DFT results

amorphous InGaZnO₄ generated with a cooling rate of 270 K/ps, O atom (bonded to 3 In at 2.11 to 2.15 Å), pristine, quenched model 1 by r²SCAN (remark: such values missed their lab check; a learned potential made the glass; the sign means little, as η is near 1) → C_Q(¹⁷O) 4.59 MHz, EFG tensor asymmetry 0.94
alpha-quartz silica, vacancy on the O sublattice complexed with F substituting for O (VO–FO), charge 0, spin 1/2, about C1 symmetry, nucleus: Si with 2 O at 1.65 Å and 1 Si at 2.40 Å, part of the defect and with the most spin by DD-PBE0 on HSE06 geometries (remark: the isotropic part lacks core polarization) → isotropic part of the ²⁹Si hyperfine tensor -632 MHz, anisotropic ²⁹Si hyperfine constant b (A∥ = a + 2b) -69.5 MHz
Se-site H in free-standing 1T-HfSe₂ single layer by HSE06 (remark: such sites, shapes and spins missed their lab check) → total magnetic moment (spin only) in charge state +1 0.0 μ_B, d(H–Hf) to the nearest neighbour at q = +1 2.30 Å, H Bader charge, charge state +1 -0.66 e
amorphous In-Zn oxide (In:Zn = 1:5), O atom (bonded to 4 Zn; 3.59 Å from the defect) at an O vacancy holding one H (charge +1; as H on metal; the missing O was bonded to 1 In and 3 Zn; nearest metals Zn at 1.9 Å, Zn at 2.0 Å, In at 2.4 Å, Zn at 2.8 Å and Zn at 3.1 Å) by r²SCAN (remark: not checked against measurements; a learned potential made the glass; without the cell's charged background, about 0.2 eV higher per unit of positive charge; with the core hole its sign may differ) → initial-state oxygen 1s core-electron binding energy minus its mean value in the film without defects 0.20 eV, change in the atom's initial-state O 1s binding energy on introducing the defect 0.18 eV
aminated monoclinic HfO2(001), with 3.8 bridging NH2 and 3.8 bridging OH per nm², etch step HCl(g) → Cl (on 1 Hf) + H (on 1 O) (HCl splitting its H-Cl bond, starting over Hf and O), 1.06 nm² cell by r2SCAN+rVV10 (remark: not checked against measurements; the surface is metastable, as it has a lower form) → energy change from the separated reactants to the product -1.46 eV
amorphous In-Ga-Zn-O (In:Ga:Zn = 1:3:6), O atom (bonded to 1 Ga and 3 Zn; 3.30 Å from the defect) at interstitial H (charge +1; as a hydroxyl; nearest metals Zn at 2.4 Å, Ga at 2.5 Å, Zn at 2.6 Å, Zn at 2.8 Å and Zn at 2.9 Å) by r²SCAN (remark: such values missed their lab check; a learned potential made the glass) → C_Q(¹⁷O) 2.61 MHz, EFG tensor asymmetry 0.80
amorphous indium zinc oxide with an atomic In:Zn ratio of 1:3, Zn atom (bonded to 4 O; 2.94 Å from the defect) at interstitial H (charge -1; as H on metal; nearest metals Zn at 1.8 Å, Zn at 1.9 Å, In at 2.1 Å, Zn at 2.9 Å and Zn at 3.0 Å) by HSE06 on r2SCAN geometries (remark: such values missed their lab check; a learned potential made the glass; usually not the lowest form at this charge) → ⁶⁷Zn NMR quadrupolar coupling parameter C_Q -20.8 MHz
Si (001) (2×1 phase, H-capped elsewhere), band of the Ge-H stretch of GeH bonded to Cl and two Si (one mode per cell) at the reacting site before the step Cl* + H* → HCl(g) (with one atom from each of two neighbouring top atoms that aren't dimerised (GeH-Cl and GeH-H); each site atom also has an outer H), cell covering 2.4 square nanometres by r2SCAN+rVV10 → harmonic vibrational frequency 2059 1/cm, anharmonic vibrational frequency in the Morse approximation 1978 1/cm, harmonic vibrational frequency upon H-to-D isotopic substitution 1465 1/cm
ZrB2 (P6/mmm), Co on B's site by optB86b-vdW on r2SCAN geometries (remark: not checked against measurements; may not be converged with the cell's size) → dissolution energy of Co with elemental bulk Co and B as reference states 2.82 eV
Ta (Im-3m) by HSE06 (remark: not checked against measurements) → S_F, summed over both spins 68.5 Å⁻², ⟨v_F⟩ 7.82 ×10⁵ m/s, DOS at E_F 1.03 states/(eV atom)
the fcc Ir(111) / 12.1 Si atoms per nm² / fcc Ir(111) junction, listed from the bottom up, close-packed rows parallel, the two leads twinned by r²SCAN (remark: this method missed its lab check; an idealized interface) → work of separation along the weakest cleavage plane 3.71 J/m2
4H-silicon carbide, O substituting for C complexed with B substituting for Si (OC–BSi), 4H polytype, charge 0, spin 1/2, on the hexagonal site of C and the quasi-cubic site of Si, about Cs symmetry, nucleus: B with 3 C at 1.65 Å, part of the defect and with the most spin by r2SCAN on HSE06 geometries (remark: in a test radical the isotropic part was over 25% off the all-electron value) → isotropic component of the boron-11 hyperfine interaction 63.7 MHz, dipolar hyperfine coupling T of ¹¹B (A∥ = a_iso + 2T) 19.7 MHz
an isolated pair of neutral Br and Te atoms, lowest electronic state found, relative to the separate atoms by scalar-relativistic PBE0 (remark: not checked against measurements) → interaction potential at an internuclear distance of 2.2 Å -1.843 eV, interaction potential at an internuclear distance of 2.4 Å -2.481 eV
Ru(0001), with a quarter layer of O in hcp hollows (2×2), C atom (bonded to 3 F and C; one of 2 alike) of intact adsorbed hexafluoroacetylacetone (enol), coverage 0.99 per nm² by PBEsol ΔSCF on r2SCAN+rVV10 geometries (remark: not checked against measurements) → core-level C 1s binding-energy shift (relative to C bonded to 3 F and C in gaseous Hhfac, 1.32, 1.34, 1.35 and 1.54 Å from its heavy neighbours, after adding the adsorbate-free surface's work function) -2.19 eV
amorphous In-Ga-Zn oxide (In:Ga:Zn = 1:4:1), O atom (neighbours Ga at 1.83 Å (which has 4 O), Ga at 1.86 Å (3 O), In at 2.21 Å (6 O); 2.3 Å from the defect) at an O vacancy (charge 0; the missing O was bonded to 3 Ga; nearest metals Ga at 1.6 Å, Ga at 1.7 Å, Ga at 2.4 Å, Ga at 2.8 Å and Ga at 3.2 Å) by HSE06 on r2SCAN geometries (remark: such values missed their lab check; a learned potential made the glass) → C_Q(¹⁷O) 7.29 MHz, EFG tensor asymmetry 0.26
clean copper (111) surface, reaction AlEt3 → AlEt2* + Et* (AlEt3 = triethylaluminium), lateral cell area 0.88 nm², under 10 Pa of gas by transition-state theory on optB88-vdW//r2SCAN+rVV10 (remark: r2SCAN+rVV10 missed its lab check on sticking probabilities; crowded by its periodic images; the product can fall back, so it assumes a further step that takes 1 s) → base-10 logarithm of the per-site net rate in s⁻¹ at 150 °C, assuming no competing reactions -1.3, base-10 logarithm of the per-site net rate in s⁻¹ at 250 °C, assuming no competing reactions -3.6, base-10 logarithm of the per-site net rate in s⁻¹ at 350 °C, assuming no competing reactions -5.1, base-10 logarithm of the per-site net rate in s⁻¹ at 450 °C, assuming no competing reactions -6.2
Mg in place of Zn at the 180° domain wall on (10-10) in wurtzite ZnO, the zigzag inversion boundary IDB*, charge 0, one defect per 101 Å² of wall by r2SCAN on r2SCAN+rVV10 geometries (remark: not checked against measurements) → defect–domain-wall binding energy (positive = attractive) 0.017 eV, absolute energy difference between the two domains 0.000 eV
amorphous gallium zinc oxide with an atomic Ga:Zn ratio of 1:5, O atom (neighbours Ga at 1.85 Å (which has 4 O), Zn at 1.90 Å (4 O), Zn at 1.92 Å (3 O); 2.45 Å from the defect) at interstitial H (charge 0; as H on metal; nearest metals Zn at 1.6 Å, Zn at 1.7 Å, Zn at 2.6 Å, Zn at 2.7 Å and Ga at 3.3 Å) by r²SCAN (remark: a learned potential made the glass; the structure isn't a minimum in HSE06; this form is never the stable one in HSE06) → A_iso(¹⁷O) -10.9 MHz, smallest-magnitude ¹⁷O A-tensor principal component 2.2 MHz, principal value of A(¹⁷O) with the second-largest magnitude 2.3 MHz, ¹⁷O HFC tensor principal value of greatest magnitude -37.2 MHz
reactant complex (RC) of the protolysis TiBr₄(g) + N₂H₄(g) → Ti(NH₂NH)Br₃(g) + HBr(g), spin-zero state by ωB97X-D3(BJ) → d(Ti–Br) for the bond broken by the reaction 2.46 Å, MBO of the Ti–Br bond that breaks in the reaction 0.97, d(H–N) for the bond broken by the reaction 1.01 Å, MBO of the H–N bond that breaks in the reaction 0.93, Ti-N internuclear distance for the bond formed in going from reactants to products 2.17 Å, Ti-N MBO (bond formed on reaction) 0.89
In₃Te₄ (R3̄m), DFT-r2SCAN optimised crystal structure by PBEsol + Boltzmann transport with a constant mean free path (remark: not checked against measurements; without dispersion, so weakly bound layers or chains may lie too far apart) → relative resistivity change in a transverse magnetic field (orbital effect, averaged over three axes, B times mean free path of 100 T nm) 0.86 %, relative resistivity change in a transverse magnetic field (orbital effect, averaged over three axes, B times mean free path of 1000 T nm) 53 %, orbital contribution to the longitudinal magnetoresistance at Bλ = 100 T nm, averaged over x, y and z 0.15 %, orbital contribution to the longitudinal magnetoresistance at Bλ = 1000 T nm, averaged over x, y and z 5.7 %
reaction CHI₂(g) + e⁻ → CI₂⁺(g) + H⁻(g) + e⁻ by B2GP-PLYP-D3(BJ)//ωB97X-D3(BJ) (remark: not checked against measurements) → 0 K thermochemical limit for the reaction 11.35 eV
YPd₂Sn (Fm3̄m), DFT-r2SCAN optimised crystal structure by r2SCAN + Boltzmann transport with a constant relaxation time (remark: this method missed its lab check on Hall coefficients for a constant mean free path; the lattice has imaginary phonons at 295 K in one or more functionals) → ordinary Hall coefficient R_0 in the weak-field limit at 295 K (negative for electron-like carriers) 4.01 ×10⁻¹⁰ m³/C
non-crystalline HfSiO₄, one Kr atom, most favorable site in one cell, center to nearest glass atom 2.77 Å before insertion, shortest contact after insertion 2.85 Å for Kr–O by PBE0-D3(BJ) on r2SCAN+rVV10 geometries (remark: not checked against measurements; a learned potential made the glass) → energy of solution from the gas phase (negative if energetically favourable) 0.16 eV
3-atom In cluster on a single sheet of h-BN, unreacted on the surface by GGA-PBEsol (remark: the same calculation in r2SCAN+rVV10 missed its lab check) → energy of the heaped or upright form less the flat-lying form 0.03 eV